According to r2SCAN+rVV10, C9H13FN6O3 (P-1, #2) has a compression modulus of 18 GPa. According to r2SCAN+rVV10, MgCa2SbAs (Cmc21, #36) has a splitting of the top two valence bands of 0.01 eV. At the r2SCAN meta-GGA level, Rh3Zr2Si (R-3m, #166) shows a hyperbolic bandwidth of 0.00 eV and a mean interband ε″ (800–2500 nm) of 39. According to r2SCAN+rVV10, C3H12Li2N6O7S (C2/c, #15) has a ratio of bulk to shear moduli (K/G) of 2.79, a longitudinal wave speed c_L of 4.92 km s⁻¹, a shear sound velocity of 2.42 km s⁻¹, a mean sound speed of 2.72 km s⁻¹, a Debye characteristic temperature of 390 K and a minimum phonon thermal conductivity of 1.3 W m-1 K-1.